First-principles data

DD-PBE0 on HSE06 geometries gives a pair made of a H interstitial and S at a substitutional site in diamond cubic Si (Fd-3m) (charge 0, spin 1/2, about C3v symmetry, nucleus: H with 1 Si at 1.52 Å, part of the defect, 5.9 Å from the atom with the most spin) (remark: the cell is far too small for this state) an isotropic ¹H hyperfine coupling a of 6.67 MHz, an axial ¹H hyperfine coupling b (A∥ = a + 2b) of 0.10 MHz and a net spin on the atom (in its Voronoi cell) of 0.004 electrons. hybrid DFT (HSE06) gives a pair made of a H interstitial and a vacant Al site in θ-Al2O3 (C2/m) (charge -1, spin 1/2, on the Al site with 4 O at a mean 1.77 Å, about Cs symmetry, nucleus: H with 1 O at 0.97 Å, part of the defect, 6.23 Å from the atom with the most spin) an isotropic ¹H hyperfine coupling a of 0.00 MHz, an axial ¹H hyperfine coupling b (A∥ = a + 2b) of 0.29 MHz and a net spin on the atom (in its Voronoi cell) of 0.000 electrons. r2SCAN on HSE06 geometries predicts that S on O's site next to interstitial H in monoclinic HfO2 (P21/c) (charge 0, spin 1/2, on the O site with 3 Hf at a mean 2.08 Å, about C1 symmetry, nucleus: H with 1 S at 1.84 Å and 2 Hf at 1.98 to 2.36 Å, part of the defect and with the most spin) (remark: this charge is never the stable one) has an isotropic ¹H hyperfine coupling a of 664 MHz, an axial ¹H hyperfine coupling b (A∥ = a + 2b) of 8.04 MHz and a net spin on the atom (in its Voronoi cell) of 0.365 electrons.